Simulation summary

Cd<sub>2</sub>SnSe<sub>3</sub> [R3m] / DFT (LDA) / density 5.93 g/cm³
GeWO<sub>4</sub> [Pmmn] / r²SCAN+D4 / density 5.39 g/cm³ / energy above competing phases 155 meV/atom
ThSbTe [P4/nmm] / DFT (r2SCAN) / density 8.80 g/cm³ / energy above competing phases -45 meV/atom / cohesive energy 4.80 eV/atom / states at Fermi level 0.40 per eV per atom
CaPt<sub>2</sub>Ge<sub>2</sub> [P4/nmm], wavelength: 633, thickness: 10 / PBEsol, from the optical spectrum / plasma energy of the free electrons 4.77 eV
Rb<sub>2</sub>Ga<sub>2</sub>Sb<sub>2</sub>O<sub>7</sub> [P-3m1] / DFT (r2SCAN) / net magnetic moment 0.00 μB per atom
Hg2W2TeSe3 [P3m1] / r²SCAN+rVV10 / lowest optical vibration at Γ 13 cm⁻¹ / highest vibration at Γ, with the longitudinal shift 302 cm⁻¹
ScRh<sub>4</sub>Be<sub>6</sub> [P-6m2] / DFT (r2SCAN) / density 6.53 g/cm³ / energy above competing phases 303 meV/atom / cohesive energy 4.79 eV/atom / states at Fermi level 0.36 per eV per atom
yttrium oxide bromide (YOBr) [P4/nmm] / r²SCAN+D4 / density 4.99 g/cm³ / energy above competing phases -98 meV/atom
Tl4GeO4 [I41/a] / G₀W₀@r²SCAN (with r²SCAN's spin-orbit coupling added) / calculated least direct gap by G0W0 with spin-orbit coupling 3.09 eV / calculated excess of the least direct gap over the band gap by G0W0 with spin-orbit coupling 0.00 eV
TiGeO<sub>4</sub> [P2<sub>1</sub>2<sub>1</sub>2] / DFT (PBEsol) / density 5.27 g/cm³
SiSeS [I2<sub>1</sub>2<sub>1</sub>2<sub>1</sub>] / DFT (r2SCAN) / density 3.15 g/cm³ / energy above competing phases 21 meV/atom / cohesive energy 4.00 eV/atom [lab value: SiSeS (phase not stated): density = 2.67 g/cm³ (orthorhombic, shock-synthesised, X-ray density)]
Y<sub>2</sub>C<sub>2</sub>I [C2/c] / DFT (r2SCAN) / formation energy -0.82 eV per atom
Li<sub>2</sub>InSn<sub>2</sub> [I4/mmm] / a learned potential, on a structure that the potential relaxed and DFT didn't / volume by a learned potential, on a structure that it relaxed and DFT didn't 21.05 Å³ per atom / formation energy by a learned potential, on a structure that it relaxed and DFT didn't -0.194 eV per atom / energy above rivals by a learned potential, on a structure that it relaxed and DFT didn't 108 meV per atom
Na8Ir(HF2)F10 [C2/m] / DFT (r2SCAN) / density 3.53 g/cm³ / energy above competing phases 94 meV/atom / cohesive energy 3.84 eV/atom
Li2UF5 [Cmmm, No. 65] / r²SCAN+U / formation energy -3.55 eV per atom
V<sub>3</sub>MoP<sub>4</sub> [P-6m2] / DFT (r2SCAN) / density 5.61 g/cm³ / energy above competing phases 27 meV/atom / cohesive energy 4.99 eV/atom / states at Fermi level 0.46 per eV per atom